When tin lead oxide (Sn₃PbO₈) in Pm (+2% (001) biaxial strain) is calculated with r2SCAN, the lattice constant a is 5.551 Å, the lattice constant b is 3.443 Å, the lattice constant c is 7.709 Å, the density is 7.791 g/cm³, the mean distance to the nearest neighbour is 2.119 Å and the shortest distance from Sn to its first shell of neighbours is 2.093 Å.
When the La-Au-Cu-Ga compound LaAuCuGa₂ in P4/nmm (-0.5% (001) biaxial strain) is calculated with r2SCAN, the lattice constant a is 4.333 Å, the lattice constant c is 10.30 Å, the density is 9.253 g/cm³, the mean distance to the nearest neighbour is 2.647 Å, the shortest distance from Cu to its first shell of neighbours is 2.415 Å and the longest distance from Cu to its first shell of neighbours is 2.497 Å.